First-principles data

At the r2SCAN meta-GGA level, the 11 O atoms (those within 4 Å of the defect) at an O vacancy (charge +2; the missing O was bonded to 1 In, 1 Ga and 2 Zn; nearest metals Zn at 2.2 Å, In at 2.5 Å, Ga at 2.7 Å, Zn at 3.0 Å and In at 3.5 Å) in InGaZnO4 (amorphous, quench rate = 3 K/ps) (remark: not checked against measurements; a learned potential made the glass; includes a lasting rearrangement of the glass; without the cell's charged background, about 0.2 eV higher per unit of positive charge) shows a mean initial-state O 1s binding-energy shift (relative to the same atoms without the defect) of 0.25 eV.